## Ca2Al2O5 in Ima2, Ta substituting for Ca, 1 in 8
PBEsol results
ΔE$_{sub}$: 6.21 eV

## SnTi$_{2}$Mg in P4/mmm, Au substitutional on Mg, site fraction 1/8
r2SCAN results
ΔE$_{sub}$: -0.70 eV

## AgSe$_{2}$NbO$_{7}$ in Cmcm, Te substitutional on Se, site fraction 1/8
HSE06+D3(BJ) results
remark: doubtful: it includes the strain energy of another functional's geometry
ΔE$_{sub}$: -0.70 eV

## NbZr$_{3}$C$_{2}$N$_{2}$ in R$\bar{3}$m, W substitutional on Nb, site fraction 1/4
r²SCAN-L results
remark: doubtful: it includes the strain energy of another functional's geometry
ΔE$_{sub}$: 1.48 eV

## NbTaHf$_{2}$Ge$_{2}$ in Immm, Ti substitutional on Hf, site fraction 1/10
PBEsol results
ΔE$_{sub}$: 0.41 eV

## nickel monosilicide in Pmmn, Zn substitutional on Si, site fraction 1/16
MACE-MPA-0 (machine-learned potential) results
remark: doubtful
ΔE$_{sub}$: 0.79 eV

## Ag$_{3}$PSe$_{4}$ in Pmn2$_{1}$, Bi substitutional on Ag (site 2 of 2), site fraction 1/12
mBEEF results
remark: doubtful: it includes the strain energy of another functional's geometry
ΔE$_{sub}$: 0.81 eV

## InRuZrSc in P4mm, Nb substitutional on Sc, site fraction 1/8
r2SCAN results
ΔE$_{sub}$: 1.68 eV